DFT results

[r²SCAN] Σ49 (9-14)[11-2] symmetric tilt grain boundary in bcc W: shortest W–W interatomic distance = 2.54 angstrom